Computed values

compound, symmetry, method, result
PbSnAs2O8, No. 12, r²SCAN, Sn 5p orbital occupancy per atom 0.9; band center ε_5p − E_VBM of occupied Sn states -4.85 eV; As 4s orbital occupancy per atom 0.5; band center ε_4s − E_VBM of occupied As states -8.44 eV; As 4p orbital occupancy per atom 1.2; band center ε_4p − E_VBM of occupied As states -4.55 eV
Y3Mg3Rh2Pt, P-62m, r²SCAN, electric field gradient V_zz at Y 1.50 ×10²¹ V/m²; η of the EFG at Y 0.93; electric field gradient V_zz at Mg 0.64 ×10²¹ V/m²; η of the EFG at Mg 0.93; magnitude of e²qQ/h at the Mg site 3.09 MHz; Mg NQR frequency ν_NQR (highest line) 0.826 MHz
HgZr2Br4, C2/m, r2SCAN+rVV10, calculated direct gap E_g^dir 0.62 eV; calculated band gap including spin-orbit coupling 0.59 eV
KGdS2O8, No. 2, r²SCAN, S 3p orbital occupancy per atom 1.2; band center ε_3p − E_VBM of occupied S states -6.13 eV; O 2p orbital occupancy per atom 4.9; band center ε_2p − E_VBM of occupied O states -2.76 eV
GaAg5Y6, No. 65, r²SCAN, position of the reflectivity dip 420 nm; reflectivity at the dip 33 %
In3Ba4Ge, No. 25, r²SCAN, magnetic moment per atom 0.00 μ_B/atom
BaMg2Zn, R3m, r²SCAN, mean net atomic charge of Ba from Bader analysis 1.11 e; mean net atomic charge of Mg from Bader analysis 0.84 e; mean net atomic charge of Zn from Bader analysis -2.80 e
TaHf3Sc2N6, No. 12, r²SCAN, ΔE_f -1.91 eV atom⁻¹